1. Li2Sb [F-43m]: r2SCAN meta-GGA width of the clear window above the lowest plasmon 1.31 eV, width of the hyperbolic range of photon energy 0.00 eV, chroma C* 85, lightness L* 79, redness a* 6, yellowness b* 84
2. KCuI4 [Cm]: r2SCAN+rVV10 width of the clear window above the lowest plasmon 0.80 eV, width of the hyperbolic range of photon energy 3.37 eV, chroma C* 0.00, lightness L* 66, redness a* 0.00, yellowness b* 0.00
3. BiReO4 [Cmcm]: r2SCAN meta-GGA width of the clear window above the lowest plasmon 0.98 eV, width of the hyperbolic range of photon energy 0.91 eV, chroma C* 25, lightness L* 67, redness a* 3, yellowness b* 25
4. CsPt2P2 [I4/mmm]: r2SCAN meta-GGA width of the clear window above the lowest plasmon 0.00 eV, width of the hyperbolic range of photon energy 1.33 eV, chroma C* 18, lightness L* 54, redness a* 3, yellowness b* -17
5. LiSb2Te [P-3m1]: r2SCAN meta-GGA width of the clear window above the lowest plasmon 0.00 eV, width of the hyperbolic range of photon energy 0.00 eV, chroma C* 1, lightness L* 96, redness a* 0.00, yellowness b* 1
6. CaYS2 [R-3m]: r2SCAN+rVV10 width of the clear window above the lowest plasmon 1.70 eV, width of the hyperbolic range of photon energy 0.00 eV, chroma C* 64, lightness L* 55, redness a* 41, yellowness b* 50
7. KBi [Pmma]: r2SCAN meta-GGA width of the clear window above the lowest plasmon 0.00 eV, width of the hyperbolic range of photon energy 1.40 eV, chroma C* 2, lightness L* 79, redness a* -1, yellowness b* 2
8. KMo3S3 [P63/m]: r2SCAN meta-GGA width of the clear window above the lowest plasmon 1.23 eV, width of the hyperbolic range of photon energy 0.49 eV, chroma C* 9, lightness L* 66, redness a* 0.00, yellowness b* -9
9. InZrS2 [P-3m1]: r2SCAN meta-GGA width of the clear window above the lowest plasmon 0.00 eV, width of the hyperbolic range of photon energy 0.00 eV, chroma C* 22, lightness L* 57, redness a* -4, yellowness b* -21
10. SrCuSi [P-6m2]: r2SCAN meta-GGA width of the clear window above the lowest plasmon 0.00 eV, width of the hyperbolic range of photon energy 0.63 eV, chroma C* 10, lightness L* 86, redness a* -4, yellowness b* 8
11. TiHO [Pmmn]: r2SCAN meta-GGA width of the clear window above the lowest plasmon 0.00 eV, width of the hyperbolic range of photon energy 0.86 eV, chroma C* 32, lightness L* 73, redness a* -1, yellowness b* 32
12. IrBr2F2 [Cmmm]: r2SCAN meta-GGA width of the clear window above the lowest plasmon 0.41 eV, width of the hyperbolic range of photon energy 0.03 eV, chroma C* 10, lightness L* 54, redness a* -2, yellowness b* 10
13. In3TaSe2 [P-6m2]: r2SCAN+rVV10 width of the clear window above the lowest plasmon 0.00 eV, width of the hyperbolic range of photon energy 0.14 eV, chroma C* 7, lightness L* 85, redness a* 1, yellowness b* 7
14. silver monoxide [C2/m]: r2SCAN+rVV10 width of the clear window above the lowest plasmon 0.00 eV, width of the hyperbolic range of photon energy 0.25 eV, chroma C* 4, lightness L* 72, redness a* 3, yellowness b* -2
15. TlCu4Te4 [C2/m]: r2SCAN+rVV10 width of the clear window above the lowest plasmon 0.00 eV, width of the hyperbolic range of photon energy 0.67 eV, chroma C* 22, lightness L* 52, redness a* 14, yellowness b* -17
16. MgCuGe [F-43m]: r2SCAN meta-GGA width of the clear window above the lowest plasmon 0.31 eV, width of the hyperbolic range of photon energy 0.00 eV, chroma C* 51, lightness L* 67, redness a* 49, yellowness b* 15
17. Cs2Ag2Cl [P4/mmm]: r2SCAN meta-GGA width of the clear window above the lowest plasmon 1.10 eV, width of the hyperbolic range of photon energy 2.32 eV, chroma C* 17, lightness L* 76, redness a* -4, yellowness b* 17
18. Li2CuAl [F-43m]: r2SCAN meta-GGA width of the clear window above the lowest plasmon 0.00 eV, width of the hyperbolic range of photon energy 0.00 eV, chroma C* 27, lightness L* 95, redness a* -8, yellowness b* 26
19. AgSrO2 [P4/mmm]: r2SCAN+rVV10 width of the clear window above the lowest plasmon 0.00 eV, width of the hyperbolic range of photon energy 1.75 eV, chroma C* 36, lightness L* 59, redness a* 28, yellowness b* 22
20. Lu2BiThO4 [P4/mmm]: r2SCAN+rVV10 width of the clear window above the lowest plasmon 0.81 eV, width of the hyperbolic range of photon energy 1.69 eV, chroma C* 37, lightness L* 44, redness a* 36, yellowness b* -4
21. NaLi4Sb4 [Immm]: r2SCAN+rVV10 width of the clear window above the lowest plasmon 0.00 eV, width of the hyperbolic range of photon energy 2.25 eV, chroma C* 5, lightness L* 81, redness a* 2, yellowness b* -4
22. YSeS [P4/nmm]: r2SCAN meta-GGA width of the clear window above the lowest plasmon 0.00 eV, width of the hyperbolic range of photon energy 2.03 eV, chroma C* 48, lightness L* 78, redness a* 1, yellowness b* 48
23. Hg2ZrCl5 [I4/m]: r2SCAN+D4 width of the clear window above the lowest plasmon 0.00 eV, width of the hyperbolic range of photon energy 1.22 eV, chroma C* 1, lightness L* 44, redness a* 1, yellowness b* 0.00
24. strontium diazenide [I4/mmm]: r2SCAN meta-GGA width of the clear window above the lowest plasmon 0.54 eV, width of the hyperbolic range of photon energy 0.29 eV, chroma C* 5, lightness L* 96, redness a* -1, yellowness b* 5